Simulation summary

When rock-salt YBi (space group Fm-3m) (partner: MgO(001)) is calculated with r2SCAN+rVV10, the adhesion energy per unit area on MgO(001) at the r²SCAN+rVV10 level is 0.64 J/m^2.
We ran r2SCAN+rVV10 on Y2Zn5Si (space group Cmcm) and found that its adhesion energy per unit area on MgO(001) at the r²SCAN+rVV10 level is 0.77 J/m^2 and its wetting ratio Wad/2γ with MgO(001) (r²SCAN+rVV10) is 0.24.
When TaW (space group Cmmm) is calculated with r2SCAN+rVV10, the adhesion energy per unit area on MgO(001) at the r²SCAN+rVV10 level is 1.76 J/m^2 and the wetting ratio Wad/2γ with MgO(001) (r²SCAN+rVV10) is 0.23.
When ordered Ta₀.₅Nb₀.₅ (space group Cmmm) is calculated with r2SCAN+rVV10, the adhesion energy per unit area on MgO(001) at the r²SCAN+rVV10 level is 1.01 J/m^2, the γ_int with MgO(001) (r2SCAN+rVV10) is 3.17 J/m^2 and the wetting ratio Wad/2γ with MgO(001) (r²SCAN+rVV10) is 0.17.
When Sc₂ZrTe₄ (space group C2/m) is calculated with r2SCAN+rVV10, the adhesion energy per unit area on MgO(001) at the r²SCAN+rVV10 level is 0.39 J/m^2, the γ_int with MgO(001) (r2SCAN+rVV10) is 1.24 J/m^2 and the wetting ratio Wad/2γ with MgO(001) (r²SCAN+rVV10) is 0.53.
When ScZr₂In (space group P4/mmm) (partner: MgO(001)) is calculated with r2SCAN+rVV10, the adhesion energy per unit area on MgO(001) at the r²SCAN+rVV10 level is 2.19 J/m^2.